First-principles data

We ran PBE on SbGa2AlN4 (P-42m, No. 111) and found that its formation energy per atom is -0.1 eV atom⁻¹. We ran r2SCAN on NiAs2 (Fm-3m, No. 225) and found that its formation energy per atom is -0.1 eV atom⁻¹. When Mn3TeO6 (R-3, No. 148) is calculated with PBE+U, the formation energy per atom is -1.9 eV atom⁻¹. We ran MACE-MPA-0 (machine-learned potential) on ScSbSe3 (Immm, No. 71) (remark: doubtful: it relaxed to a cell whose proportions differ from the given one's by over 8%) and found that its formation energy per atom is -0.7 eV atom⁻¹. When BaSrHfSnO6 (F-43m, No. 216) is calculated with PBEsol, the formation energy per atom is -2.9 eV atom⁻¹. When Ge3SSe5 (P3m1) is calculated with SevenNet-0 (machine-learned potential) (remark: doubtful: it includes the strain energy of another functional's geometry), the formation energy per atom is -0.2 eV atom⁻¹. We ran vdW-DF-cx on CsPbF3 (I4/mcm) and found that its formation energy per atom is -2.7 eV atom⁻¹. We ran PBE on Ba3HfSn2O9 (Cmmm) (remark: doubtful: it includes the strain energy of another functional's geometry) and found that its formation energy per atom is -2.5 eV atom⁻¹. When Ag2CuClBr2 (P3m1, No. 156) is calculated with PBE, the formation energy per atom is -0.3 eV atom⁻¹. When η-Cu2In is calculated with vdW-DF (remark: doubtful: it includes the strain energy of another functional's geometry), the formation energy per atom is 0.2 eV atom⁻¹. In experiments on Cu2In (P63/mmc), the formation enthalpy is -24 kJ/mol, or -0.0829 eV/atom (η). We ran MACE-MPA-0 (machine-learned potential) on Li2BiSbO6 (R3, No. 146) and found that its formation energy per atom is -1.6 eV atom⁻¹. We ran PBE+D3(BJ) on SnBi2S6 (R3, No. 146) and found that its formation energy per atom is -0.2 eV atom⁻¹. We ran SevenNet-0 (machine-learned potential) on Ba2CuS3 (P-6) and found that its formation energy per atom is -1.2 eV atom⁻¹. We ran PBEsol on Ru2Ni (P63/mmc) and found that its formation energy per atom is 0.1 eV atom⁻¹. When CaSrTi2O6 (Fm-3m, No. 225) is calculated with SevenNet-0 (machine-learned potential), the formation energy per atom is -3.2 eV atom⁻¹. We ran PBE on Ge2SSe (R-3m, No. 166) and found that its formation energy per atom is -0.2 eV atom⁻¹.